Simulation summary

According to transition-state theory on rev-vdW-DF2//r²SCAN+rVV10, the reaction Mo(cht)(CO)3 → C10H7MoO3* + H* (by C-H scission, on the surface's metal atoms; Mo(cht)(CO)3 = tricarbonyl(cycloheptatriene)molybdenum) at a full inhibitor layer of aniline (bound by aniline → C6H6N* + ½ H2; 4.5 per nm²) on clean (100)-oriented TiN surface (1.78 nm² supercell, gas pressure 10 Pa) (remark: not checked against measurements; from a constrained structure, not a true saddle; other bonds change too; with estimated vibrations) has a Arrhenius activation energy of the reaction from the adsorbed state (250 °C) of 4.62 eV, a log10 of the rate constant of the reaction from the adsorbed state in s⁻¹ (250 °C) of -33.7 and a log10 of the reaction probability per collision (250 °C) of -48.5.

At the transition-state theory on rev-vdW-DF2//r²SCAN+rVV10 level, the reaction Hf(NMe2)4 → C8H23HfN4* + H* (by C-H scission; Hf(NMe2)4 = tetrakis(dimethylamido)hafnium) at a full inhibitor layer of pentanenitrile (bound by BuCN → C5H8N* + ½ H2; 2.5 per nm²), less one molecule per cell, on Ru (0001), bare (1.57 nm² supercell, gas pressure 10 Pa) (remark: not checked against measurements; a higher saddle may lie on the way; an unconfirmed saddle; with estimated vibrations) shows a Arrhenius activation energy of the reaction from the adsorbed state (250 °C) of 0.25 eV, a log10 of the rate constant of the reaction from the adsorbed state in s⁻¹ (250 °C) of 10.7 and a log10 of the reaction probability per collision (250 °C) of 0.0.

At the transition-state theory on optB88-vdW//r²SCAN+rVV10 level, the reaction [C6H6N]* + Ta(NMe2)5 → NMe2* + [C6H6N]Ta(NMe2)4 (Ta(NMe2)5 = pentakis(dimethylamido)tantalum) at a full inhibitor layer of aniline (bound by aniline → C6H6N* + ½ H2; 5.4 per nm²), less one molecule per cell, on Cu (111), bare (1.48 nm² supercell, gas pressure 10 Pa) (remark: not checked against measurements; a surface atom is drawn up, over an unknown barrier; an inhibitor lifts off the surface, over an unknown barrier; from a constrained structure, not a true saddle; the products lie above the transition state; with estimated vibrations) shows a Arrhenius activation energy of the reaction from the adsorbed state (250 °C) of 1.66 eV, a log10 of the rate constant of the reaction from the adsorbed state in s⁻¹ (250 °C) of -1.9 and a log10 of the reaction probability per collision (250 °C) of -17.4.

At the transition-state theory on r²SCAN+rVV10 level, the reaction [C7H17NO2Si]H* + Ru(EtCp)2 → [C7H17NO2Si]Ru(EtCp)* + EtCpH (Ru(EtCp)2 = bis(ethylcyclopentadienyl)ruthenium) at a full inhibitor layer of (3-aminopropyl)triethoxysilane (bound by APTES + H* → SiC7H18NO2* + C2H6O; 0.7 per nm²) on methyl-functionalized amorphous SiO2 (model of SiOCH) with 2.8 Si-CH3/nm² and 1.4 OH/nm² (1.45 nm² supercell, gas pressure 10 Pa) (remark: not checked against measurements; an unconfirmed saddle; one patch of a glass that a learned potential made; the slab may have a lower form; with estimated vibrations) shows a Arrhenius activation energy of the reaction from the adsorbed state (250 °C) of 2.09 eV, a log10 of the prefactor of the reaction from the adsorbed state in s⁻¹ (250 °C) of 13.2, a log10 of the rate constant of the reaction from the adsorbed state in s⁻¹ (250 °C) of -7.0 and a log10 of the reaction probability per collision (250 °C) of -21.4.

According to transition-state theory on HSE06-D3(BJ)//r²SCAN+rVV10, the reaction Ru(chd)(CO)3 → Ru(chd)(CO)2* + CO (Ru(chd)(CO)3 = tricarbonyl(1,3-cyclohexadiene)ruthenium) on amorphous WO3 with 4.1 OH per nm² (a model of tungsten's native oxide) (1.46 nm² cell, gas at 10 Pa) (remark: r2SCAN+rVV10 missed its lab check on sticking probabilities; a lower path may exist; one patch of a glass that a learned potential made) has a Arrhenius activation energy of the reaction from the adsorbed state (250 °C) of 1.84 eV, a log10 of the rate constant of the reaction from the adsorbed state in s⁻¹ (250 °C) of -3.6, a log10 of the reverse rate constant in s⁻¹ (250 °C) of 6.6 and a log10 of the reaction probability per collision (250 °C) of -13.4.

At the transition-state theory on optB88-vdW//r²SCAN+rVV10 level, the reaction Ge-H* + MoF6 → Ge-F* + MoHF5 on H-passivated Ge(100)-2×1 with each dimer atom bonded to one H (1.28 nm² supercell, gas pressure 10 Pa) (remark: r2SCAN+rVV10 missed its lab check on sticking probabilities; a higher saddle may lie on the way; an electron probably moves on adsorption; the path was followed in a higher electronic state) shows a Arrhenius activation energy of the reaction from the adsorbed state (250 °C) of 1.07 eV and a log10 of the rate constant of the reaction from the adsorbed state in s⁻¹ (250 °C) of 0.8.

At the transition-state theory on HSE06-D3(BJ)//r²SCAN+rVV10 level, the reaction Ru(tmm)(CO)3 → Ru(tmm)(CO)2* + CO (Ru(tmm)(CO)3 = tricarbonyl(trimethylenemethane)ruthenium) at a full inhibitor layer of butylphosphonic acid (bound by BuPO3H2 → PC4H10O3* + H*; 2.8 per nm²), less one molecule per cell, on wurtzite-type CoO(0001) surface with a bridging OH coverage of 5.7 nm⁻² (model of the native oxide of Co) (1.40 nm² supercell, gas pressure 10 Pa) (remark: not checked against measurements; an unconfirmed saddle; with estimated vibrations) shows a Arrhenius activation energy of the reaction from the adsorbed state (250 °C) of 1.82 eV, a log10 of the rate constant of the reaction from the adsorbed state in s⁻¹ (250 °C) of -4.3 and a log10 of the reaction probability per collision (250 °C) of -13.5.

At the transition-state theory on ωB97M-V//r²SCAN+rVV10 level, the reaction [C2H5O]* + MoO2Cl2 → Cl* + [C2H5O]MoO2Cl at a full inhibitor layer of ethanol (bound by EtOH + OH* → C2H5O* + H2O; 3.4 per nm²), less one molecule per cell, on a-MoO3 with 4.1 OH/nm² (Mo native oxide model) (1.46 nm² supercell, gas pressure 10 Pa) (remark: not checked against measurements; from a constrained structure, not a true saddle; one patch of a glass that a learned potential made; the constraint may raise the top; the products lie above the transition state; with estimated vibrations) shows a Arrhenius activation energy of the reaction from the adsorbed state (400 °C) of 0.18 eV, a log10 of the rate constant of the reaction from the adsorbed state in s⁻¹ (400 °C) of 11.9 and a log10 of the reaction probability per collision (400 °C) of -1.2.

At the transition-state theory on rev-vdW-DF2//r²SCAN+rVV10 level, the reaction O-H* + RuCp2 → O-Ru(C5H5)* + CpH (RuCp2 = bis(cyclopentadienyl)ruthenium) on rutile SnO2(110) with 4.7 nm⁻² terminal OH and 4.7 nm⁻² bridging OH (1.29 nm² supercell, gas pressure 10 Pa) (remark: this method missed its lab check on sticking probabilities; an electron probably moves on adsorption; other bonds change too; sensitive to the slab's thickness) shows a Arrhenius activation energy of the reaction from the adsorbed state (250 °C) of 1.67 eV and a log10 of the rate constant of the reaction from the adsorbed state in s⁻¹ (250 °C) of -3.6.

According to transition-state theory on HSE06-D3(BJ)//r²SCAN+rVV10, the reaction MoOF3* + H2 → MoHOF2* + HF on Cu2O(100) with 5.6 μ-OH per square nanometre (modelling native copper oxide) carrying the O-MoOF3* from O-H* + MoOF4 → O-MoOF3* + HF (1.43 nm² supercell, gas pressure 10 Pa) (remark: not checked against measurements; its electronic state is in doubt; the precursor's own reaction is doubtful) has a Arrhenius activation energy of the reaction from the adsorbed state (250 °C) of 1.02 eV, a log10 of the rate constant of the reaction from the adsorbed state in s⁻¹ (250 °C) of 0.3, a log10 of the reverse rate constant in s⁻¹ (250 °C) of 10.5, a Arrhenius activation energy of desorption of the gaseous product (250 °C) of 0.42 eV, a log10 of the rate constant of desorption of the gaseous product in s⁻¹ (250 °C) of 11.2 and a log10 of the reaction probability per collision (250 °C) of -12.2.

According to transition-state theory on HSE06-D3(BJ)//r²SCAN+rVV10, the reaction O-H* + MoCl5 → O-MoCl4* + HCl at a full inhibitor layer of FC6H4NH2 (bound by FC6H4NH2 + OH* → C6H5NF* + H2O; 3.6 per nm²), less one molecule per cell, on amorphous Al2O3 with 7.2×10¹⁴ OH/cm² (1.11 nm² supercell, gas pressure 10 Pa) (remark: not checked against measurements; one patch of a glass that a learned potential made; the slab has a lower form; with estimated vibrations) has a Arrhenius activation energy of the reaction from the adsorbed state (400 °C) of 1.30 eV, a log10 of the rate constant of the reaction from the adsorbed state in s⁻¹ (400 °C) of 4.7 and a log10 of the reaction probability per collision (400 °C) of -2.0.

At the transition-state theory on r²SCAN+rVV10 level, the reaction Ru(EtCp)2 → C14H17Ru* + H* (by C-H scission, on the surface's metal atoms; Ru(EtCp)2 = bis(ethylcyclopentadienyl)ruthenium) at a full inhibitor layer of (dimethylamino)trimethylsilane (bound by SiMe3(NMe2) → SiC3H9* + C2H6N*; 1.2 per nm²), less one molecule per cell, on W(110), with half a layer of O in threefold hollows (2×1) (1.70 nm² cell, gas at 10 Pa) (remark: not checked against measurements; with estimated vibrations) shows a Arrhenius activation energy of the reaction from the adsorbed state (250 °C) of 0.60 eV, a log10 of the prefactor of the reaction from the adsorbed state in s⁻¹ (250 °C) of 13.5, a log10 of the rate constant of the reaction from the adsorbed state in s⁻¹ (250 °C) of 7.7, a log10 of the reverse rate constant in s⁻¹ (250 °C) of 6.4 and a log10 of the reaction probability per collision (250 °C) of -0.6.

At the transition-state theory on optB88-vdW//r²SCAN+rVV10 level, the reaction Ru(PhEt)(Et-chd·H)* + H2 → RuH(PhEt)* + Et-chd·H2 on β-Si3N4(0001) with 6.0 OH and 6.0 NH per nm², carrying the product of O-H* + Ru(PhEt)(Et-chd) → O-Ru(PhEt)(Et-chd·H)* (1.50 nm² cell, gas at 10 Pa) (remark: not checked against measurements; a lower path may exist; the slab has a lower form) shows a Arrhenius activation energy of the reaction from the adsorbed state (250 °C) of 0.76 eV, a log10 of the rate constant of the reaction from the adsorbed state in s⁻¹ (250 °C) of 3.4 and a log10 of the reaction probability per collision (250 °C) of -9.6.

According to transition-state theory on r²SCAN+rVV10, the reaction Ru(EtCp)* + H2 → RuH* + EtCpH on amorphous Ta2O5 carrying chemisorbed O-Ru(EtCp)* (from Ru(EtCp)(NC4H4) + O-H*, pyrrole eliminated), 4.7 OH per nm² (1.27 nm² supercell, gas pressure 10 Pa) (remark: not checked against measurements; a lower path may exist; one patch of a glass that a learned potential made; the slab has a lower form) has a Arrhenius activation energy of the reaction from the adsorbed state (250 °C) of 1.38 eV, a log10 of the prefactor of the reaction from the adsorbed state in s⁻¹ (250 °C) of 12.6, a log10 of the rate constant of the reaction from the adsorbed state in s⁻¹ (250 °C) of -0.7, a log10 of the reverse rate constant in s⁻¹ (250 °C) of 4.1 and a log10 of the forward rate per site in s⁻¹, ignoring the reverse reaction (250 °C) of -7.9.

According to transition-state theory on ωB97M-V//r²SCAN+rVV10, the reaction O-H* + Hf(OtBu)4 → O-Hf(OtBu)3* + tBuOH (Hf(OtBu)4 = tetrakis(tert-butoxo)hafnium) on amorphous Si2N2O slab bearing NH2 (1.7 nm⁻²), OH (3.4 nm⁻²) and NH (3.4 nm⁻²) (1.18 nm² supercell, gas pressure 10 Pa) (remark: r2SCAN+rVV10 missed its lab check on sticking probabilities; a lower, reacted state exists; crowded by its periodic images; its edge-sharing tetrahedra may be unusually reactive; one patch of a glass that a learned potential made; the slab has a lower form) has a Arrhenius activation energy of the reaction from the adsorbed state (250 °C) of 0.33 eV, a log10 of the rate constant of the reaction from the adsorbed state in s⁻¹ (250 °C) of 9.4, a log10 of the reverse rate constant in s⁻¹ (250 °C) of 10.4 and a log10 of the reaction probability per collision (250 °C) of -0.2.

At the transition-state theory on rev-vdW-DF2//r²SCAN+rVV10 level, the reaction O-[C3H9Si]* + HfCl4 → O-HfCl3* + [C3H9Si]Cl at a full inhibitor layer of (dimethylamino)trimethylsilane (bound by SiMe3(NMe2) + H* → SiC3H9* + C2H7N; 3.0 per nm²) on hydroxylated monoclinic ZrO2 (-111) surface with a bridging OH density of 4.5 nm⁻² (1.33 nm² supercell, gas pressure 10 Pa) (remark: not checked against measurements; from a constrained structure, not a true saddle; the top may be a constrained point on the way into the layer; with estimated vibrations) shows a Arrhenius activation energy of the reaction from the adsorbed state (250 °C) of 0.98 eV, a log10 of the rate constant of the reaction from the adsorbed state in s⁻¹ (250 °C) of 1.1 and a log10 of the reaction probability per collision (250 °C) of -13.6.

According to transition-state theory on rev-vdW-DF2//r²SCAN+rVV10, the reaction Mo(CO)5* + H2 → Mo(CO)4(H2)* + CO on amorphous HfO2 with 6.7 OH groups per square nanometer and the Mo(CO)5 adsorbate left when Mo(CO)6 reacts and CO leaves (1.19 nm² supercell, gas pressure 10 Pa) (remark: not checked against measurements; one patch of a glass that a learned potential made; the ligand could probably leave far faster unaided) has a Arrhenius activation energy of the reaction from the adsorbed state (250 °C) of 1.26 eV, a log10 of the rate constant of the reaction from the adsorbed state in s⁻¹ (250 °C) of 3.3, a log10 of the reverse rate constant in s⁻¹ (250 °C) of 11.9 and a log10 of the reaction probability per collision (250 °C) of -10.1.

At the transition-state theory on r²SCAN+rVV10 level, the reaction MoF6 → MoF4* + F* + F* at a full inhibitor layer of pyridine (bound by pyridine → C5H4N* + ½ H2; 4.6 per nm²), less one molecule per cell, on Mo (110), bare (1.54 nm² supercell, gas pressure 10 Pa) (remark: not checked against measurements; an unconfirmed saddle; the inhibitors move aside, over an unknown barrier; with estimated vibrations) shows a Arrhenius activation energy of the reaction from the adsorbed state (400 °C) of 0.01 eV, a log10 of the prefactor of the reaction from the adsorbed state in s⁻¹ (400 °C) of 13.2, a log10 of the rate constant of the reaction from the adsorbed state in s⁻¹ (400 °C) of 13.1, a log10 of the reverse rate constant in s⁻¹ (400 °C) of 8.9 and a log10 of the forward rate per site in s⁻¹, ignoring the reverse reaction (400 °C) of 4.1.